Calculated properties

r²SCAN+rVV10 run on orthorhombic strontium uranium sulfide (Sr2US4) (Pbam) finished: formation energy per atom = -2.21 eV/atom
r²SCAN run on tetragonal Y2CrPt9 intermetallic (P4/mmm) finished: formation energy per atom = -0.79 eV/atom
r²SCAN run on tetragonal lutetium nickel silicide (LuNi2Si2) (I4/mmm) finished: formation energy per atom = -0.84 eV/atom
r²SCAN+rVV10 run on C11H15AgCl2N2O6S (P21) finished: formation energy per atom = -0.42 eV/atom
r²SCAN run on monoclinic scandium nickel silicide (Sc2NiSi) (P2_1/m) finished: formation energy per atom = -0.70 eV/atom
r²SCAN run on hexagonal thallium scandium nitride (TlSc3N2) (P6_3/mmc) finished: formation energy per atom = -1.59 eV/atom
r²SCAN+U run on monoclinic LiCrP2O7 (lithium chromium pyrophosphate) (C2) finished: formation energy per atom = -2.53 eV/atom
r²SCAN run on orthorhombic scandium gallium arsenide (Sc2GaAs) (Cmcm) finished: formation energy per atom = -1.13 eV/atom
r²SCAN run on tetragonal Ta3Fe2 intermetallic (P4/mmm) finished: formation energy per atom = -0.02 eV/atom
r²SCAN run on Sc5Zr4 (I4/mmm) finished: formation energy per atom = 0.07 eV/atom
r²SCAN run on tetragonal yttrium iron nickel silicide (YFeNiSi2) (I-4m2) finished: formation energy per atom = -0.72 eV/atom
r²SCAN run on rhombohedral vanadium osmium silicide (V2Os3Si2) (R3m) finished: formation energy per atom = -0.45 eV/atom
r²SCAN run on orthorhombic LaIrAl4 intermetallic (Pmma) finished: formation energy per atom = -0.75 eV/atom
r²SCAN run on YSc3O (P21/c) finished: formation energy per atom = -1.21 eV/atom
r²SCAN+rVV10 run on triclinic rubidium potassium tin selenide (RbKSnSe3) (P-1) finished: formation energy per atom = -1.06 eV/atom
r²SCAN run on orthorhombic ZrSbSe (Immm) finished: formation energy per atom = -1.08 eV/atom
r²SCAN run on Hf (Fmm2) finished: formation energy per atom = 0.09 eV/atom
r²SCAN+U run on orthorhombic MnY2Ge4O12 (Cmme) finished: formation energy per atom = -2.53 eV/atom
r²SCAN+U run on lammerite (Cu3(AsO4)2) (P21/c) finished: formation energy per atom = -1.18 eV/atom; vs measured: formation enthalpy = -1522.6 kJ/mol (298 K)
r²SCAN+rVV10 run on monoclinic potassium sodium thallium chloride (KNa2Tl3Cl6) (C2/m) finished: formation energy per atom = -1.67 eV/atom
r²SCAN run on orthorhombic scandium gold nitride (Sc2AuN) (Cmcm) finished: formation energy per atom = -1.40 eV/atom
r²SCAN run on orthorhombic GaCu3Ca2Sr2O9 (Ima2) finished: formation energy per atom = -2.11 eV/atom
r²SCAN run on Ta4Co5As5 (I-4) finished: formation energy per atom = -0.44 eV/atom
r²SCAN+rVV10 run on trigonal Y2GeBr2 (P-3m1) finished: formation energy per atom = -1.70 eV/atom